First-principles data

germanium, Ga_Ge–S_Ge center, at the measured lattice, charge 0, spin 1/2, about C3v symmetry, nucleus: Ge with 4 Ge at 2.45 Å, 7.94 Å from the atom with the most spin, mean of 6 alike / HSE06 (remark: the cell is far too small for this state; sensitive to the k-mesh; the isotropic part lacks core polarization) / principal ⁷³Ge hyperfine value (smallest in size) -11.9 MHz / principal ⁷³Ge hyperfine value (middle in size) -12.1 MHz / principal ⁷³Ge hyperfine value (largest in size) -12.7 MHz
adsorbate-free Co(0001) surface, ordered monolayer of the carboxylic acid C8H8O2 (R-COOH → RCOO* + ½ H2, R = benzyl), 3.17 molecules/nm², 1 per cell / rev-vdW-DF2 (remark: this kind of calculation missed its lab check; such changes were mostly too negative) / change in work function on coating -1.19 eV